DFT results

Q: What does r²SCAN+U give for 2H-silver ferrite?
A: The Bader partial charge averaged over Ag sites is 0.53 e, the Bader partial charge averaged over Fe sites is 1.92 e and the Bader partial charge averaged over O sites is -1.23 e.

Task: estimate the r²SCAN+rVV10 result for CsYCuBr6 in P1.
Answer: effective mass mn* for electrons 14° away from [110] 3.7 m0, effective mass mn* for electrons 18° away from [1−11] 5.9 m0 and effective mass of electrons at an angle of 18° to the normal of the ab plane 46 m0